Simulation summary

| Crystal | Space group | Case | Theory | Result |
|---|---|---|---|---|
| MgZn2S2Te | Imm2 | (1 0 0) surface plane, 10.0 Å film | rev-vdW-DF2 | valence band maximum below the vacuum level 5.31 eV |
| Cu2InGaSe4 | I-42m | - | HSE | calculated maximum bandgap in the neighbourhood of the Fermi energy 0.857 eV; calculated E_gap (HOMO-LUMO) 0.857 eV |